According to SevenNet-0 (machine-learned potential), orthorhombic Ge1 O8 Si1 Sn1 Zr1 in Pmmm, orthorhombic has a Hill shear modulus of 96.32 GPa, a VRH Young's modulus of 250.1 GPa, a maximum zone-centre phonon frequency ω_max of the modelled cell of 849.2 1/cm, a ν (Hill average) of 0.298, a longitudinal sound speed in the polycrystalline material of 7.796 km s⁻¹ and a polycrystalline shear wave velocity of 4.179 km s⁻¹.
At the r2SCAN level, cubic ordered K0.5Rb0.5Au in Fm-3m, cubic shows a unit cell dimension a of 8.041 Å.
According to revTPSS, orthorhombic Fe1 S1 Te1 (100) in Pmn2_1, orthorhombic (5.4 Å film) (remark: doubtful) has a workfunction of 4.76 eV.
According to PBE0, rhombohedral ordered GaP0.5As0.25Sb0.25 (11-20) in R3m, rhombohedral (10.2 Å film) has a theoretical electronic band gap of 1.90 eV.